{"formula": "PtS2/CuBiP2S6 heterostructure (monolayer on polar monolayer)", "case": "√3×√3 on 1×1 cells, rotated by 30°, the polar layer strained to fit, the polar layer's dipole towards PtS2, which lies on its side with the Cu", "xc": "rev-vdW-DF2", "remark": "not checked against measurements", "conduction-band offset (CBO) of PtS2 with respect to the polar layer [eV]": -0.800, "EC of PtS2 relative to E_vac on the polar-layer side of the stack [eV]": -4.907}